First-principles data

Q: What does DFT-r2SCAN give for MnPt6Cu (Fm-3m)?
A: The 400–700 nm absorption cross section per volume of a sphere in water in the small-particle limit is 13 μm²/μm³ and the 700–1350 nm absorption cross section per volume of a sphere in water in the small-particle limit is 2.8 μm²/μm³.

Task: estimate the DFT-r2SCAN result for Ir1 Nb6 Rh5 (Immm, #71).
Answer: 400–700 nm absorption cross section per volume of a sphere in water in the small-particle limit 9.4 μm²/μm³ and 700–1350 nm absorption cross section per volume of a sphere in water in the small-particle limit 5.2 μm²/μm³

Task: estimate the DFT-r2SCAN result for B2 C1 Lu1 (Pbam, #55).
Answer: 400–700 nm absorption cross section per volume of a sphere in water in the small-particle limit 24 μm²/μm³ and 700–1350 nm absorption cross section per volume of a sphere in water in the small-particle limit 8.9 μm²/μm³

Q: What does DFT-r2SCAN give for Au3InSn (P21/m)?
A: The 400–700 nm absorption cross section per volume of a sphere in water in the small-particle limit is 15 μm²/μm³ and the 700–1350 nm absorption cross section per volume of a sphere in water in the small-particle limit is 2.6 μm²/μm³.